| Compound | Symmetry | System | Functional | Remark | d_avg (Cd site to first-shell neighbours) [angstrom] |
|---|---|---|---|---|---|
| SnCd₆S₃Te₄ | Cm, no. 8 | keeping the SnGe₆S₃Te₄ lattice | PBEsol | doubtful: a label or description may not fit the structure that was computed | 2.748 |